Calculations on the reaction Zn-O + H2 → Zn-H + H-O of one molecule with one Zn-O bond in amorphous phase of Zn2SiO4 (at one 3.4 Å bond picked for a low transition state, with the attacked Zn bonded to 3 O, and the leaving O to 1 Si and 1 Zn at angles of 107° and 120° to the bond, at the transition state) with r2SCAN+rVV10 (remark: a learned potential made the glass; other bonds change too; reducing the cations instead may be far more favourable; the attacked bond doesn't fully break) yield a Bader charge of the attacked Zn of 1.26 e, a Bader charge of the leaving O of -1.46 e, a Bader charge of the molecule's attacking H of -0.32 e and a Bader charge of the transferred H of 0.34 e.
Calculations on the reaction Zn-O + HBr → Zn-Br + H-O of one molecule with one Zn-O bond in amorphous phase of InGaZnO4 (at a single 1.92 Å bond chosen for a low-lying transition state, where the attacked Zn has 4 O neighbours and the leaving O has 2 Ga and 1 Zn neighbours at 122° and 123° to that bond, in the product) with r2SCAN+rVV10 (remark: a learned potential made the glass; other bonds change too; the molecule falls apart with no barrier; the attacked bond doesn't fully break) yield a Bader charge of the attacked Zn of 1.25 e, a Bader charge of the leaving O of -1.32 e, a Bader charge of the molecule's Br of -0.59 e and a Bader charge of the transferred H of 0.63 e.